Calculated properties

monoclinic Sr$_{2}$Ca$_{3}$P$_{4}$ [P2$_{1}$/c] by r2SCAN shifted to the HSE06 gap -> long-wavelength limit of the optical refractive index n$_{∞}$ 2.76, ε$_{∞}$ 7.60, n(589 nm) 3.14, Δn(λ → ∞) 0.064, birefringence at a wavelength of 589 nm 0.093, photon energy at which the direct absorption coefficient reaches 1 μm⁻¹ 1.77 eV
orthorhombic BaSn$_{2}$S$_{4}$ [Pnma] by r2SCAN+rVV10 shifted to the HSE06 gap -> long-wavelength limit of the optical refractive index n$_{∞}$ 2.40, ε$_{∞}$ 5.76, n(589 nm) 2.65, Δn(λ → ∞) 0.100, birefringence at a wavelength of 589 nm 0.136, photon energy at which the direct absorption coefficient reaches 1 μm⁻¹ 2.25 eV
orthorhombic RbAg$_{2}$TaS$_{4}$ [Ama2] by r2SCAN+rVV10 shifted to the HSE06 gap -> long-wavelength limit of the optical refractive index n$_{∞}$ 2.24, ε$_{∞}$ 5.00, n(589 nm) 2.37, Δn(λ → ∞) 0.083, birefringence at a wavelength of 589 nm 0.092, Abbe's number 11
trigonal RbCaVBr$_{6}$ [P312] by r2SCAN+U+rVV10 shifted to the HSE06 gap -> long-wavelength limit of the optical refractive index n$_{∞}$ 1.76, ε$_{∞}$ 3.10, n(589 nm) 1.81, Δn(λ → ∞) 0.021, birefringence at a wavelength of 589 nm 0.027, Abbe's number 17
C8H24AsGaSi2 [P-1] by r2SCAN+rVV10 shifted to the HSE06 gap -> long-wavelength limit of the optical refractive index n$_{∞}$ 1.72, ε$_{∞}$ 2.96, n(589 nm) 1.75, Δn(λ → ∞) 0.041, birefringence at a wavelength of 589 nm 0.048, Abbe's number 31
TlSrFeCl5 [C2/c] by r2SCAN+U+rVV10 shifted to the HSE06 gap -> long-wavelength limit of the optical refractive index n$_{∞}$ 1.74, ε$_{∞}$ 3.04, n(589 nm) 1.78, Δn(λ → ∞) 0.047, birefringence at a wavelength of 589 nm 0.052, Abbe's number 32
triclinic BiTe$_{2}$Br$_{4}$ [P-1] by r2SCAN+rVV10 shifted to the HSE06 gap -> long-wavelength limit of the optical refractive index n$_{∞}$ 2.71, ε$_{∞}$ 7.34, n(589 nm) 2.42, Δn(λ → ∞) 0.651, birefringence at a wavelength of 589 nm 0.362, photon energy at which the direct absorption coefficient reaches 1 μm⁻¹ 1.43 eV
triclinic RbAmI$_{6}$ [P-1] by r2SCAN+rVV10 shifted to the HSE06 gap -> long-wavelength limit of the optical refractive index n$_{∞}$ 2.76, ε$_{∞}$ 7.63, n(589 nm) 2.83, Δn(λ → ∞) 1.737, birefringence at a wavelength of 589 nm 2.189, photon energy at which the direct absorption coefficient reaches 1 μm⁻¹ 1.17 eV